Hg2Se3Te2Zn3 (11-20) (R3m, no. 160), 8.5 Å thick film; AM05; electron affinity: 3.84 eV
SeSi2, neutral antisite Si on the Se sublattice (Si_Se) in a sheet, 24-atom simulation cell; SCAN; electron affinity: 4.64 eV
BrMgSbSe2, thin film exposing the (110) face, film thickness ~11 Å, plane indexed on the ordered lattice; HISS+SOC; electron affinity: 3.99 eV
As2F12Zn (P-1, no. 2), 2D sheet, number of layers: 1; HSE06+D3; electron affinity: 5.58 eV
Pb3S2Te3Zn2 (010) (Cm, no. 8), 4.1 Å thick film; r²SCAN; electron affinity: 3.35 eV
AsI5Pb4 (010) (C2/m, no. 12), 8.9 Å thick film; GGA-PBEsol; electron affinity: 3.86 eV
In4GaP5 (I-4), (100) surface, 13.7 Å film; GGA-PBEsol; electron affinity: 3.81 eV
permanganate of potash (001) (Pnma, no. 62), 3.7 Å thick film; GGA-PBEsol; electron affinity: 5.27 eV
germanium(II) iodide (P63mc, no. 186), 2D sheet, number of layers: 1; LDA; electron affinity: 3.85 eV
BaIn2Te4 (101) (P4/nbm, no. 125), 13.6 Å thick film; GGA-PBEsol; electron affinity: 4.23 eV
InGaNAs (R3m), (11-20) surface, 9.3 Å film; HSE06; electron affinity: 4.50 eV
SrCaNCl (R3m), (11-20) surface, 3.7 Å film; SCAN+rVV10; electron affinity: 1.48 eV
HfS2Se2Ti (Pm, no. 6), 2D sheet, 2 monolayers; HSE06+D3; electron affinity: 5.37 eV
Be2CaP2 (11-20) (P-3m1, no. 164), 9.3 Å thick film; GGA-PBEsol; electron affinity: 3.01 eV
BrCl4Na5 (110) (C2/m, no. 12), 3.8 Å thick film; v2-sregTM; electron affinity: 2.28 eV
LiNbO3-type magnesium metastannate (11-20), 10.5 Å thick film; HSEsol; electron affinity: 5.17 eV